DFT results

Crystal & Symmetry & Case & Functional & Result \\
\hline
ordered Ga$_{0.2}$Al$_{0.8}$Sb & I-4m2 & - & HSE06 hybrid DFT & unit cell dimension a 4.363 Å; c-axis lattice parameter 30.78 Å; volumetric mass density 4.458 g/cc; mean NN distance 2.669 Å; smallest interatomic separation 2.664 Å \\
Ca$_{7}$CuPt$_{2}$O$_{12}$ & C2 & H$_{O}$ (site 3 of 6), on 1 of 24 sublattice sites & r2SCAN meta-GGA & unit cell dimension a 9.208 Å; b-axis length 9.263 Å; c-axis lattice parameter 6.490 Å; mean distance between the dopant and the closest atom 1.589 Å; volume change per atom 0.220 % \\
BaHfV$_{2}$O$_{8}$ & P-3m1 & - & DFT (PBEsol) & unit cell dimension a 5.604 Å; c-axis lattice parameter 7.217 Å \\
Re2SSeTe2 & - & As substituting for S in a sheet, 1 in 6 & r2SCAN meta-GGA & unit cell dimension a 6.780 Å; b-axis length 7.007 Å; out-of-plane distance between the outermost atoms 3.657 Å; mean distance between the dopant and its 3 nearest neighbours 2.497 Å; relative change in area per atom -0.366 % \\
HgZn$_{3}$SSe$_{3}$ & P1 & P$_{Se}$ (next to 4 Zn), on 1 of 12 sublattice sites & r2SCAN meta-GGA & unit cell dimension a 3.991 Å; b-axis length 6.994 Å; c-axis lattice parameter 7.031 Å; mean distance between the dopant and its 4 nearest neighbours 2.309 Å; volume change per atom -0.974 % \\
ZrVAg & P4/nmm & W$_{V}$, on 1 of 8 sublattice sites & r2SCAN meta-GGA & unit cell dimension a 3.098 Å; c-axis lattice parameter 11.22 Å; mean distance between the dopant and its 4 nearest neighbours 2.576 Å; volume change per atom 0.648 % \\
FeNi$_{3}$B$_{2}$ & C2 & Zn$_{Ni}$ (next to 4 B, 4 Fe and 7 Ni), dopant: Zn, 8.33% & DFT (PBEsol) & unit cell dimension a 6.506 Å; b-axis length 4.963 Å; c-axis lattice parameter 6.534 Å; mean distance between the dopant and its 15 nearest neighbours 2.490 Å; volume change per atom 1.308 % \\
Zr$_{3}$Fe$_{3}$NiGe$_{2}$ & P31m & Al$_{Ge}$, on 1 of 6 sublattice sites & r2SCAN meta-GGA & unit cell dimension a 6.753 Å; c-axis lattice parameter 3.665 Å; mean distance between the dopant and its 9 nearest neighbours 2.727 Å; volume change per atom 0.420 % \\